r2SCAN on HSE06 geometries run on 4H-carborundum, complex formed by a carbon-on-silicon antisite and a silicon vacancy, 4H polytype, charge -3, spin 1/2, on the hexagonal site of Si and the quasi-cubic site of Si, about Cs symmetry, nucleus: C with 4 C at 1.57 to 1.69 Å, part of the defect, 1.57 Å from the atom with the most spin (remark: in a test radical the isotropic part was over 25% off the all-electron value) finished: isotropic HFCC for ¹³C = -28.6 MHz, dipolar ¹³C hyperfine coupling constant T (A∥ = a_iso + 2T) = 0.77 MHz
DFT-HSE06 run on cubic diamond (carbon), complex formed by interstitial carbon and interstitial carbon, charge -1, spin 1/2, about C1 symmetry, nucleus: C with 3 C at 1.28 to 1.38 Å, part of the defect, 2.4 Å from the atom with the most spin finished: isotropic HFCC for ¹³C = 4.19 MHz, dipolar ¹³C hyperfine coupling constant T (A∥ = a_iso + 2T) = 5.18 MHz, net unpaired spin inside the atomic Voronoi polyhedron = 0.037 electrons, spin-up minus spin-down s occupation in the atom's PAW sphere = 0.001 electrons, p contribution to the site's PAW-sphere spin magnetisation = 0.028 electrons